Calculated properties

| compound | system | method | remark | result |
|---|---|---|---|---|
| one calcium atom on free-standing monolayer 1H-WSe2 with oxygen in place of one selenium of the upper face | adatom binding site reached from the lower side | r2SCAN+rVV10 | this method missed its lab check | height above the sheet's mid-plane -3.80 Å |
| one Se atom on free-standing monolayer h-BN with a Stone–Wales defect | transition state for passage through the defect, whose two faces differ after relaxation, one taken as the upper | r2SCAN+rVV10 | bonds of the sheet break open; new bonds form within the sheet; the atom heals the defect | height above the sheet's mid-plane 0.07 Å; Bader charge of Se -1.23 e; magnetic moment in the PAW sphere of Se 0.00 μB; shortest distance from the guest Se to the sheet's B 1.81 Å; largest displacement of an atom of the sheet 2.33 Å; deformation energy of the sheet 5.79 eV |
| one niobium atom on free-standing monolayer 1H-MoSe2 with oxygen in place of one selenium of the upper face | at the minimum-energy position | r2SCAN+rVV10 | at its deepest site the atom has taken the place of one Mo, which it pushed off; a lower state that displaces an atom of the sheet isn't counted | height above the sheet's mid-plane 0.49 Å; Bader charge of Nb 1.53 e; Hirshfeld moment of Nb 0.10 μB; net spin moment 1 μB; shortest Nb-O distance 1.98 Å; shortest Nb-Se distance 2.52 Å |
| one Xe atom on free-standing monolayer h-BN with a 16-atom hole (four rings, fused as in pyrene) whose 10 rim atoms each carry one H | physisorption well, upper side, with the relaxed defect's faces distinguishable and one taken as upper | r2SCAN+rVV10 | - | height above the sheet's mid-plane 1.47 Å; lateral distance from the defect's centre 0.78 Å; Bader charge of Xe 0.01 e; shortest distance from the guest Xe to the sheet's H 3.29 Å; largest displacement of an atom of the sheet 0.11 Å; net spin moment 0.00 μB |
| lone hafnium atom on a free-standing one-layer GaSe membrane with one missing Se atom in the top face | adatom binding site reached from the lower side | r2SCAN+rVV10 | this method missed its lab check | height above the sheet's mid-plane -3.90 Å |
| single Ar atom on free-standing 1H-MoSe2 (monolayer), O_Se substitutional defect on the upper face | in its physisorption well on the way out below | r2SCAN+rVV10 | - | height above the sheet's mid-plane -4.94 Å; lateral distance from the defect's centre 2.27 Å; Bader charge of Ar -0.01 e; shortest distance from the guest Ar to the sheet's Se 3.83 Å; largest displacement of an atom of the sheet 0.00 Å; net spin moment 0.00 μB |
| one rhenium atom on an unsupported 1H-phase WSe2 monolayer with one selenium vacancy on the upper side | where the adatom comes to rest after approaching the upper face | r2SCAN+rVV10 | this method missed its lab check | height above the sheet's mid-plane 1.78 Å |
| one In atom on free-standing monolayer 1H-MoS2 with one S vacancy in the upper face, at 6% biaxial tension | where it lands from above | r2SCAN+rVV10 | this method missed its lab check | height above the sheet's mid-plane 2.13 Å |
| isolated C atom on unsupported monolayer WSe2 (1H phase) with one upper-surface Se vacancy | deposited from below, where it comes to rest | r2SCAN+rVV10 | bonds of the sheet break open | height above the sheet's mid-plane -1.42 Å; Bader charge of C -0.73 e; magnetic moment in the PAW sphere of C 0.00 μB; shortest distance from the guest C to the sheet's Se 1.94 Å; shortest distance from the guest C to the sheet's W 2.00 Å; largest displacement of an atom of the sheet 0.73 Å |
| one V atom on free-standing monolayer 1H-WSe2 with O in place of one Se of the upper face | where it lands from above | r2SCAN+rVV10 | this method missed its lab check | height above the sheet's mid-plane 2.79 Å |
| one gallium atom on free-standing monolayer 1H-MoSe2 with oxygen in place of one selenium of the upper face | adatom binding site reached from the lower side | r2SCAN+rVV10 | this method missed its lab check | height above the sheet's mid-plane -3.57 Å |
| one Re atom on free-standing monolayer h-BN with a Stone-Wales defect | at the transition state for passing through | r2SCAN+rVV10 | - | height above the sheet's mid-plane -0.21 Å; Bader charge of Re 0.59 e; Hirshfeld moment of Re 0.56 μB; net spin moment 1 μB; shortest Re-N distance 1.94 Å; shortest Re-B distance 1.96 Å |